Computed values

## Al2YLaO6 in Imm2, neutral vacancy on the Y sublattice (V_Y), pure-element reservoirs, 40-atom supercell
PBEsol results
defect formation energy: 12.30 eV

## GeSi11 in Cm, neutral vacancy on the Si sublattice (V_Si) (site 11 of 11), in the germanium-rich limit, using a cell of 36 atoms
optB88-vdW results
remark: doubtful: it includes the strain energy of another functional's geometry
defect formation energy: 3.09 eV